With r²SCAN+rVV10, we obtain for LiAl2SbN4 (Pc) a ΔEf of -0.90 eV atom⁻¹.
Calculations on perovskite yttrium scandate with DFT-HSE06 yield a ΔEf of -3.70 eV atom⁻¹.